{"compound": "SiH2* → SiH* + H* on Ir(211)", "method": "harmonic transition-state theory on optB88-vdW//rev-vdW-DF2", "remark": "the same calculation in rev-vdW-DF2 missed its lab check on barriers; the saddle is mainly another motion than the bond's breaking", "log10 of the forward rate constant in s⁻¹ at 200 °C": 11.6, "log10 of the forward rate constant in s⁻¹ at 300 °C": 11.8, "log10 of the forward rate constant in s⁻¹ at 400 °C": 11.9, "lg(k_rev/s⁻¹) at 300 °C, site-normalised, unit coverages": -1.5}